Simulation summary

Hf2TiPt2NiAl3 (Amm2) by PBEsol (remark: doubtful: the cell and its end members may not have kept one structure) => enthalpy of mixing ΔH_mix from the P-62m end members Hf3Pt2NiAl3 and Ti3Pt2NiAl3 11.05 meV atom⁻¹